Calculated properties

- Ga2 Mg1 Rh2 Sc1 in P-3m1: r2SCAN mean Bader atomic volume of scandium 11.2 Å3, mean Bader atomic volume of magnesium 5.2 Å3, mean Bader atomic volume of rhodium 22.8 Å3, mean Bader atomic volume of gallium 16.2 Å3
- C22H20N2O8 in P-1: r2SCAN+rVV10 shifted to the HSE06 gap long-wavelength index of refraction 1.79, electronic part of the relative permittivity (εel) 3.20, n(589 nm) 1.84, birefringence in the long-wavelength limit 0.433, birefringence Δn at 589 nm 0.485, Abbe value 22
- F8 Na2 Tl1 Y1 in Pmmm: r2SCAN yttrium electric field gradient (Vzz) 2.14 ×10²¹ V/m², yttrium electric field gradient (EFG) asymmetry parameter 0.23
- Al2 Au3 Ga1 in P21/m: r2SCAN second-order elastic constant C11 208 GPa, second-order elastic constant C12 105 GPa, second-order elastic constant C13 84.6 GPa, second-order elastic constant C22 114 GPa, second-order elastic constant C23 89.2 GPa, second-order elastic constant C33 176 GPa
- Cr2 Se4 V1 in C2/m: r2SCAN shifted to the HSE06 gap n (λ = 589 nm, E at 25° to a) 3.90, refractive index n for 589 nm light polarised at 46° to the c axis 3.97, refractive index at 589 nm in a direction 19° from the b axis 4.50
- Ag1 Ba1 F7 Fe1 in Cc: r2SCAN+U average QTAIM charge of Ag 1.26 e, average QTAIM charge of Ba 1.78 e, average QTAIM charge of Fe 2.14 e, average QTAIM charge of F -0.74 e
- Tl3Np3PuSe8 in R-3m: r2SCAN+rVV10 minimum Np–Se interatomic distance 2.90 Å, minimum Pu–Se interatomic distance 2.91 Å, minimum Tl–Se interatomic distance 3.30 Å
- Rb2CePd3F12 in R-3m: r2SCAN electron effective mass for density of states calculations 22 mₑ, Nc at 300 K 2.6e+21 cm^-3, energy separation to the next conduction band 0.05 eV, effective mass (holes) 4.4 mₑ, m*_DOS,h 8.5 mₑ, VB effective density of states at 300 K 6.3e+20 cm^-3
- K2 Np2 S6 U1 in C2/m: r2SCAN+rVV10 electron effective mass for density of states calculations 3.5 mₑ, Nc at 300 K 1.6e+20 cm^-3, energy separation to the next conduction band of the same spin 0.16 eV, exchange splitting between the conduction band minima of the two spin channels 0.81 eV, effective mass (holes) 7.6 mₑ, m*_DOS,h 8.4 mₑ
- AgGa2AsSe2 in I-4m2: r2SCAN+rVV10 shifted to the HSE06 gap calculated absorption edge offset above Eg 0.03 eV, direct optical absorption onset E_onset at 10 μm⁻¹ 2.19 eV, α_direct at λ = 589 nm 7.4 per μm, photovoltaic efficiency limit of a 0.5 μm film from direct optical transitions 28.4 %
- Ag1 Ba1 Cu1 S2 in Cmme: r2SCAN + spin-orbit coupling r2SCAN band gap with spin-orbit coupling 1.39 eV
- HfPSe in Immm: r2SCAN intraband plasma frequency 1.47 eV, √⟨v_F²⟩ 3.48 ×10⁵ m/s, figure of merit ρ0λ 91.1 ×10⁻¹⁶ Ω m², minimum unscreened plasma frequency 0.73 eV, largest intraband plasma frequency 2.28 eV, resistivity–mean free path product along the best axis 42.2 ×10⁻¹⁶ Ω m²
- Ba2 I1 P1 in R-3m: r2SCAN+rVV10 shear modulus of elasticity 16.4 GPa, modulus of elasticity in tension 41.6 GPa, negative ratio of transverse to axial strain 0.27, density ρ 4.50 g/cm^3, bulk modulus (K) 29.5 GPa, elastic anisotropy index Aᵁ 0.90 [experiment: density = 4.48 g/cm³ (anti-α-NaFeO2 type)]
- BaZnSi3O8 in P-1: r2SCAN shear modulus of elasticity 32.3 GPa, modulus of elasticity in tension 85.7 GPa, negative ratio of transverse to axial strain 0.33, density ρ 3.64 g/cm^3, bulk modulus (K) 78.5 GPa, elastic anisotropy index Aᵁ 1.2
- As6 Ca3 Sc2 U1 in C2/m: r2SCAN average volume per atom 23.9 Å³/atom
- F5 Mo1 Tl2 in C2/c: r2SCAN+U average volume per atom 18.1 Å³/atom
- La1 Rh2 Sb2 Ta1 in Pmn21: r2SCAN + spin-orbit coupling hole-band spin splitting 0.00 meV, valence-band spin-splitting constant 0.08 eV Å, conduction band spin-splitting energy 9 meV
- As2 Ba1 Mg1 Yb1 in Cmc21: HSE06 calculated direct gap Eg^dir 0.79 eV, calculated Eg (with SOC) 0.32 eV, calculated minimum direct band gap with spin-orbit coupling 0.41 eV
- Ca1 F6 Mo1 in C2/m: r2SCAN+U calcium electric field gradient (Vzz) -1.83 ×10²¹ V/m², calcium electric field gradient (EFG) asymmetry parameter 0.04, unsigned quadrupole coupling constant (QCC) of Ca 1.81 MHz, highest zero-field quadrupole resonance frequency of the Ca nuclei 0.387 MHz, molybdenum electric field gradient (Vzz) -17.1 ×10²¹ V/m², molybdenum electric field gradient (EFG) asymmetry parameter 0.01
- BiNi2FeO6 in R3: r2SCAN+U VB effective density of states at 300 K 1.7e+20 cm^-3, splitting between the top valence band and the next same-spin band 0.00 eV, separation of the valence-band edges of the two spin channels 0.09 eV
- SrPb2O2Te in P21/m: r2SCAN+rVV10 shifted to the HSE06 gap refractive index n along [010] at λ = 589 nm 2.92, refractive index n for 589 nm light polarised at 5° to the c axis 3.16, refractive index (589 nm, nearly ⊥ bc plane) 3.82
- Au1 Hg1 I3 in P-1: r2SCAN+rVV10 minimum Au–I interatomic distance 2.57 Å, minimum Hg–I interatomic distance 2.76 Å
- La2Zn7Sn in P-4m2: r2SCAN La 5d PDOS per atom integrated over occupied states 2.8, occupied La 5d band centre relative to EF -1.86 eV, La 4f PDOS per atom integrated over occupied states 0.2, occupied La 4f band centre relative to EF -1.42 eV, Zn 3d PDOS per atom integrated over occupied states 10, occupied Zn 3d band centre relative to EF -7.34 eV
- Cr1 I6 Mg2 in C2/m: r2SCAN+U+rVV10 in-plane me* 1.5 mₑ, electron effective mass for density of states calculations 6.1 mₑ, Nc at 300 K 3.8e+20 cm^-3, energy separation to the next conduction band of the same spin 2.07 eV, effective mass (holes) 2.3 mₑ, intralayer hole effective mass 1.6 mₑ